HfNb3In2 in P1, -1% biaxial strain in the (001) plane by GGA-PBEsol => density of states within about 0.4 eV of the Fermi level 0.763 states/eV per atom, energy relative to the unstrained cell 2.583 meV/atom, mean in-plane stress, positive in tension -2.284 GPa